Computed values

Cu11V6O26 (P-1), (100) surface / r2SCAN+U / E$_{surf}$: 0.65 J/m^2
Sc3AsTe2 (C2/m), (10-1) surface / r2SCAN / E$_{surf}$: 0.50 J/m^2